DFT results

Compound; Symmetry; Case; Theory; Remark; Formation enthalpy [eV]
LaPd2Zn; P63/mmc; neutral La vacancy, 32-atom cell, from the pure elements; GGA-PBE; doubtful: it includes the strain energy of another functional's geometry; 3.23
GaP; No. 166; neutral V_{Ga} center, 28-atom supercell, Ga-rich conditions; PET-OMat-S (machine-learned potential); -; 2.59
In2ScAlO6; No. 187; neutral V_{O} center (next to 3 Al), 40-atom cell, μi = μi(pure element); GGA-PBE; doubtful: it includes the strain energy of another functional's geometry; 6.19
AgInSTe; R3m; neutral In vacancy, 28-atom cell, from the pure elements; GGA-PBEsol; -; 1.20
InGa5P6; No. 8; neutral V_{Ga} center (site 3 of 3), 36-atom cell, μi = μi(pure element); GGA-PBEsol; -; 4.33
ordered In0.5GaAl0.5O3; No. 8; neutral V_{O} center (next to 1 Al and 2 Ga), 30-atom cell, μi = μi(pure element); SCAN; doubtful: it includes the strain energy of another functional's geometry; 5.67
C14 HfAl2; -; neutral Al_{Hf} center, 36-atom supercell, Hf-rich conditions; LAK; doubtful: it includes the strain energy of another functional's geometry; 2.84
ordered Mo0.5W0.5Se2; No. 187; neutral V_{Se} center (next to 3 W), 24-atom cell, μi = μi(pure element); PET-OMat-S+D3(BJ) (machine-learned potential); -; 3.43
BaCu2Se2; No. 139; neutral Se_{i} center, 25-atom cell, μi = μi(pure element); SCAN; doubtful: it includes the strain energy of another functional's geometry; 2.17
ordered In0.5Ga0.5N; No. 160; neutral V_{Ga} center, 28-atom cell, μi = μi(pure element); DFT-LDA; doubtful: it includes the strain energy of another functional's geometry; 7.32
InGa2Al3As6; No. 6; neutral V_{As} center (site 5 of 6), 24-atom cell, μi = μi(pure element); revPBE+D3(BJ); doubtful: it includes the strain energy of another functional's geometry; 2.47
Cd3S2Se; No. 156; neutral Cd_{i} center, 36-atom cell, μi = μi(pure element); r²SCAN; doubtful: it includes the strain energy of another functional's geometry; 1.93
Hf2SeTe3; P3m1; neutral Te vacancy (site 3 of 3), 24-atom cell, from the pure elements; DFT-LDA; doubtful: it includes the strain energy of another functional's geometry; 0.95
MgCdZnO3; No. 156; neutral Zn_{Mg} center (site 1 of 2), 36-atom cell, μi = μi(pure element); GGA-PBEsol; -; 2.39
HfTaSe3Te; No. 6; neutral V_{Se} center (site 4 of 6), 24-atom cell, μi = μi(pure element); PBE+D3(BJ); -; 3.66
Rb2MnS2; No. 72; neutral H_{i} center, 30-atom cell, μi = μi(pure element); GGA-PBE; not the ground state; 0.77
ordered In0.6Al0.4As0.6Sb0.4; No. 8; neutral In_{i} center, 30-atom cell, μi = μi(pure element); MACE-MPA-0 (machine-learned potential); -; 1.72
TlInS2-II; -; neutral In_{Tl} center, 28-atom cell, μi = μi(pure element); GGA-PBEsol; -; 0.30
chalcopyrite CdSnAs2; No. 122; neutral Cd_{As} center, 32-atom cell, μi = μi(pure element); MACE-MPA-0+D3(BJ) (machine-learned potential); -; 1.05
Hf2Zr3N5; C2/m; neutral Zr vacancy (site 1 of 2), 30-atom cell, from the pure elements; SevenNet-0 (machine-learned potential); -; 2.46
tetragonal WSi2; -; neutral V_{W} center, 27-atom supercell, W-rich conditions; SevenNet-l3i5 (machine-learned potential); -; 2.86
ZnSiN2; P3m1; neutral Zn vacancy, under -0.75% of biaxial strain in the (0001) plane (on the ordered crystal's own axes), 36-atom cell, from the pure elements; GGA-PBEsol; -; 3.09
CdZnSn2O6; R3; neutral Zn-on-Cd antisite, 40-atom cell, from the pure elements; SevenNet-l3i5 (machine-learned potential); -; -0.30
TiWAl6; No. 12; neutral Ti_{Al} center (next to 8 Al, 1 Ti and 3 W), 24-atom cell, μi = μi(pure element); GGA-PBE; -; 0.78
ordered Hf0.5Ti0.5Si2; No. 22; neutral V_{Hf} center, 36-atom cell, μi = μi(pure element); GGA-PBEsol; -; 3.94
B4 MgO; -; neutral Mg_{i} center, 36-atom supercell, Mg-rich conditions; revTPSS; doubtful: it includes the strain energy of another functional's geometry; 4.77
CaI2; No. 58; neutral H_{i} center, 24-atom supercell, Ca-rich conditions; AM05; -; 2.00
In3GaPSb3; Pmm2; neutral Ga vacancy, 32-atom cell, from the pure elements; GGA-PBEsol; -; 2.00
ScAg2Al; No. 225; neutral V_{Sc} center, 32-atom cell, μi = μi(pure element); PET-MAD-S 1.6 (machine-learned potential); -; 1.49
ZrSiS; No. 129; neutral S_{Si} center, 24-atom cell, μi = μi(pure element); GGA-PBEsol; -; 0.45
Mg6SiGe2; No. 71; neutral Si_{i} center, 36-atom cell, μi = μi(pure element); PET-OMat-S (machine-learned potential); -; 2.06
Ir2PdCuB2; No. 9; neutral Ir_{B} center (next to 1 Cu, 4 Ir and 2 Pd), 24-atom cell, μi = μi(pure element); vdW-DF-cx; doubtful: it includes the strain energy of another functional's geometry; 5.01